Computed values

According to GGA-PBE, ordered ZnS0.2Se0.4Te0.4 [R3m, No. 160] (+2.4% strain along the [11-20] axis, no transverse cell relaxation) has an average nearest-neighbor distance ⟨dNN⟩ of 2.492 Å, a distance from tellurium to the closest atom in its first coordination shell of 2.616 Å and a longest center-to-vertex distance in the Te coordination polyhedron of 2.678 Å.

At the GGA-PBEsol level, CuZn2GaS4 [I-42m] (+1% uniaxial strain along [001]) (remark: doubtful) shows an orientationally averaged electronic relative permittivity εr,∞ of 7.279 and a direction-averaged n(0) of 2.698.

At the GGA-PBEsol level, 2H-SiC [P63mc] (started as wurtzite) (remark: doubtful: it includes the strain energy of another functional's geometry) shows a ΔE relative to R3m of 2.97 meV atom⁻¹.

At the GGA-PBE level, Ga3PNSb [Imm2] shows a density of states N(E) averaged over approximately EF ± 0.2 eV of 0.217 states/eV per atom.

At the GGA-PBE level, Al2SeS [Pmn21] (+0.5% uniaxial strain along [001]) (remark: without LO-TO splitting) shows a highest phonon wavenumber at q = 0 (without LO–TO splitting) of 458 1/cm.

According to WC, Ta2Ag [I4/mcm] has a density of states N(E) averaged over approximately EF ± 0.2 eV of 0.794 states/eV per atom.

According to LAK, CaH12O6Br2 [P321, No. 150] (-1% strain applied along the [0001] axis) has an electron effective mass of 0.41 m_e.

According to GGA-PBE, Mg3CdZn2O6 [P3m1] has a volume of 13.0 Å³/atom.